Simulation summary

We ran evGW0@PBEsol on monoclinic Cd₂HgS₃ (Cc, monoclinic) and found that its theoretical max. energy gap near EF is 0.940 eV and its theoretical E_LUMO − E_HOMO is 0.940 eV. We ran PBEsol+DMFT on trigonal CoAs₂O₆ (P-31m, trigonal) (remark: not the ground state) and found that its largest screened d-shell local moment in the paramagnetic phase is 2.896 Bohr magnetons and its max. d-shell μ_inst is 2.916 Bohr magnetons. We ran r2SCAN+D3(BJ) on a 2D sheet of monoclinic V₂MoSe₆ (C2/m, monoclinic) (2-layer) and found that its cleavage energy Ecl is 0.5 J m⁻². When a (10-10)-oriented surface of rhombohedral InSbTe₂ (R-3m, rhombohedral) (5.1 Å thin film) is calculated with HSE06 (remark: doubtful), the work function φ is 4.4 eV. When Mg2Pb3Se3S2 (Imm2) is calculated with PET-OMat-S (machine-learned potential), the ω_max(Γ) of the simulation cell is 266.9 1/cm. When N_O in orthorhombic Cs₂Li₃GaO₄ (Ibam, orthorhombic) (1-in-16 replacement) is calculated with TASK, the total magnetic moment per cell is 1 Bohr magnetons and the largest local magnetic moment (spin contribution) is 0.619 Bohr magnetons. We ran HSE06 on a (010)-oriented film of ordered InP₀.₈Sb₀.₂ (around 11 Å thick, {110} surface in the parent cubic setting, substitutional As on the outermost P sites) and found that its CBM depth below vacuum is 3.9 eV. When a (101)-oriented surface of tetragonal Sr₂YCu₃O₆ (P4/mmm, tetragonal) (10.7 Å thin film) is calculated with MACE-MPA-0 (machine-learned potential), the surface energy σ is 0.8 J m⁻². We ran TASK on rhombohedral CdAlAsSe (R3m, rhombohedral) and found that its theoretical max. energy gap near EF is 2.561 eV and its theoretical E_LUMO − E_HOMO is 2.561 eV. When a (010)-oriented surface of orthorhombic WVO₄ (Pmn2₁, orthorhombic) (9.4 Å thin film) is calculated with HSE06 (remark: doubtful: the k-mesh, or the interpolation on it, may be too coarse), the magnetic moment is 0.3 μB/atom. We ran PBEsol on the (100) surface of Fe2Al (I4/mmm) (5.7 Å film) and found that its surface energy σ is 2.6 J m⁻². We ran WC on rhombohedral Zr₂GaN (R-3m, rhombohedral) and found that its DOS within ~0.4 eV of EF is 0.374 states/eV per atom.